Simulation summary

compound & symmetry & system & theory & remark & result \\
\hline
tetragonal HfNb2 & I4/mmm & - & r2SCAN & - & width of the hyperbolic region 0.00 eV; average interband contribution to Im(ε) in the 800–2500 nm range 46 \\
SrZnAsI & R-3m & - & r²SCAN+rVV10 & - & average Bader charge of Sr 1.46 e; average Bader charge of Zn 0.55 e; average Bader charge of As -1.27 e; average Bader charge of I -0.74 e \\
orthorhombic CaMg2Ga10 & Fmmm & - & r2SCAN & - & calculated band gap 0.00 eV \\
monoclinic Rb3VO3Se & P21/m & - & r2SCAN & - & V–O nearest-neighbor distance 1.69 Å; V–Se nearest-neighbor distance 2.38 Å; Rb–O nearest-neighbor distance 2.78 Å \\
monoclinic Sc2Co2Ge2C & C2/m & - & r2SCAN & - & Ge 4p PDOS per atom integrated over occupied states 3.1; centroid of the occupied Ge 4p PDOS (EF = 0) -3.63 eV; C 2p PDOS per atom integrated over occupied states 3.3; centroid of the occupied C 2p PDOS (EF = 0) -4.53 eV \\
rhombohedral Rb3U3SnSe8 & R-3m & - & r²SCAN+rVV10 & - & magnetization M 0.47 μB/atom \\
Ag2PS5 & Cm & - & r²SCAN+rVV10 & - & zz component of the Ag electric-field-gradient tensor in its principal axis system 11.5 ×10²¹ V/m²; EFG asymmetry parameter η at the Ag site 0.33; zz component of the P electric-field-gradient tensor in its principal axis system 1.16 ×10²¹ V/m²; EFG asymmetry parameter η at the P site 0.44 \\
monoclinic Sr2YAg5S6 & C2/m & - & r2SCAN & - & Ag–S nearest-neighbor distance 2.38 Å; Y–S nearest-neighbor distance 2.77 Å; Sr–S nearest-neighbor distance 3.01 Å \\
rhombohedral NiIrTe6 & R-3 & - & r2SCAN & - & plasma frequency 3.71 eV; root-mean-square Fermi velocity 4.78 ×10⁵ m/s; interconnect figure of merit ρλ 18.8 ×10⁻¹⁶ Ω m²; lowest free-carrier plasma energy 3.29 eV; maximum plasma energy ħω_p 4.43 eV; ρ0λ along the best axis 14.0 ×10⁻¹⁶ Ω m² \\
tetragonal La2Zn7Ge & P-4m2 & - & r2SCAN & - & nearest-neighbour Zn–Zn distance 2.47 Å; Zn–Ge nearest-neighbor distance 2.57 Å; La–Zn nearest-neighbor distance 3.28 Å \\
Cu5AuZn4 & P4/mmm & - & r2SCAN & - & plasma frequency 8.38 eV; root-mean-square Fermi velocity 11.8 ×10⁵ m/s; interconnect figure of merit ρλ 8.46 ×10⁻¹⁶ Ω m²; lowest free-carrier plasma energy 7.85 eV; maximum plasma energy ħω_p 8.64 eV; ρ0λ along the best axis 7.79 ×10⁻¹⁶ Ω m² \\
C13H32Br2N2O2 & P1 & - & r²SCAN+rVV10 shifted to the HSE06 gap & - & long-wavelength index of refraction 1.61; ε_inf 2.59; refractive index at 589 nm 1.63; long-wavelength refractive-index anisotropy 0.016; optical birefringence at 589 nm 0.017; νd 53 \\
triclinic C13H14N2O6 & P1 & - & r²SCAN+rVV10 & - & effective mass of electrons at an angle of 5° to the crystallographic a axis 2.8 m_0; [111]-direction electron mass 27 m_0 \\
orthorhombic FeGeOTe & Pbcm & - & r²SCAN+rVV10 & - & CBM effective mass 2.20 m_0 \\
CaNi2O4 & P2/c & - & r²SCAN+U & - & first-order pressure coefficient of the electronic gap 2.1 meV/GPa; calculated dE_g/d ln V -0.29 eV; calculated volume deformation potential of the minimum direct band gap -0.42 eV; logarithmic derivative of the magnetic moment with respect to volume 0.66; bulk modulus (K) 138 GPa \\
monoclinic Na2BaThF8 & C2 & - & HSE06 & - & calculated smallest direct band-gap energy Eg,dir 9.01 eV; calculated E_gap with SO coupling 8.75 eV; calculated smallest same-k valence-to-conduction gap with SOC 8.83 eV \\
orthorhombic Na2PbAt4 & Cmmm & - & r²SCAN+SOC & - & r2SCAN band gap with spin-orbit coupling 1.80 eV \\
hexagonal Hf3C2As & P63/mmc & - & r2SCAN & - & enthalpy of formation -1.11 eV per atom \\
triclinic Eu2Co(SO4)2(TeO3)2 & P-1 & Mössbauer signal from 151Eu nuclei & r2SCAN & - & isomeric shift of Eu referred to EuF3 -2.7 mm/s \\
hexagonal TlMo3Se3 & P63/m & - & r2SCAN & - & bulk modulus 41 GPa \\
rhombohedral lithium hexafluoroniobate (LiNbF6) & R-3 & - & r2SCAN & - & CBM effective mass 31.00 m_0 \\
cubic TaNi4Pd & F-43m & - & r2SCAN & - & average Bader charge of Ta 1.54 e; average Bader charge of Ni -0.26 e; average Bader charge of Pd -0.51 e \\
monoclinic Pt2Cu2ZnGa2 & C2/m & - & r2SCAN & metallic, and in good metals electrons carry most of the heat & B/G 3.18; longitudinal sound velocity 4.26 km/s; shear-wave speed cs 2.01 km/s; mean acoustic wave velocity 2.26 km/s; Debye temperature 280 K; theoretical minimum κL 0.80 W/(m·K) \\
tetragonal NaSr2CmTi4O12 & P-42m & - & r2SCAN & - & enthalpy of formation -3.33 eV per atom \\